* O4PoTe (No. 19): r²SCAN+rVV10 G-modulus 28 GPa, Young's modulus E 71 GPa
* Na2BaNiAl20TiO35 (P-1): r2SCAN G-modulus 93 GPa, Young's modulus E 236 GPa
* S6TaTi2Tl (No. 162): r2SCAN G-modulus 22 GPa, Young's modulus E 54 GPa
* AuBi2Pd3Sb6 (No. 148): r2SCAN G-modulus 34 GPa, Young's modulus E 90 GPa
* AlCd2Pt5Si7 (No. 160): r2SCAN G-modulus 30 GPa, Young's modulus E 83 GPa
* Hf3Ru4Si (No. 123): r2SCAN G-modulus 115 GPa, Young's modulus E 293 GPa
* GeSi5C6 (P31m): r²SCAN+rVV10 G-modulus 194 GPa, Young's modulus E 452 GPa
* MgN8NiW4 (No. 10): r2SCAN G-modulus 122 GPa, Young's modulus E 306 GPa
* Fe9GaGe2 (No. 123): r2SCAN G-modulus 69 GPa, Young's modulus E 181 GPa
* murdochite-type MnNi6O8: r²SCAN+U G-modulus 96 GPa, Young's modulus E 245 GPa
* PrPtY (No. 62): PBEsol G-modulus 21 GPa, Young's modulus E 58 GPa
* N3Y2Zr2 (No. 12): r2SCAN G-modulus 106 GPa, Young's modulus E 260 GPa
* Rb4Li8Bi3 (P-3m1): r²SCAN+rVV10 G-modulus 5 GPa, Young's modulus E 13 GPa
* LaNaO4 (No. 7): r2SCAN G-modulus 41 GPa, Young's modulus E 107 GPa
* Al5BiMg4Te10 (No. 1): r²SCAN+rVV10 G-modulus 17 GPa, Young's modulus E 43 GPa
* Ba2O5W (No. 62): r2SCAN G-modulus 48 GPa, Young's modulus E 122 GPa